a-InGaZnO4 (cooling rate 3 K/ps), O atom (neighbours Ga at 1.84 Å (which has 4 O), In at 2.16 Å (4 O), In at 2.19 Å (6 O), In at 2.44 Å (6 O); 2.66 Å from the defect) at an O vacancy (charge +2; the missing O was bonded to 2 In, 1 Ga and 1 Zn; nearest metals Zn at 2.3 Å, Ga at 2.3 Å, In at 2.4 Å, In at 2.4 Å and Zn at 3.7 Å), 1 eV broadening, energy scale calibrated to ZnO's measured peak; r2SCAN with a full core hole (remark: not checked against measurements; a learned potential made the glass); O K-edge σ_abs at peak 1 of 2: 1.13 Mb; O K-edge XAS peak cross-section (peak 2 of 2): 0.78 Mb
a-InGaZnO (In:Ga:Zn = 2:1:1), O atom (neighbours Ga at 1.84 Å (which has 5 O), Zn at 1.87 Å (4 O), Zn at 1.89 Å (4 O)), defect-free, quenched sample 6, 1 eV broadening, energy scale calibrated to ZnO's measured peak; LAK with a full core hole on r2SCAN geometries (remark: not checked against measurements; a learned potential made the glass); O K-edge σ_abs at peak 1 of 3: 1.21 Mb; O K-edge XAS peak cross-section (peak 2 of 3): 0.83 Mb; O K-edge NEXAFS cross section at the 3rd of 3 maxima: 0.53 Mb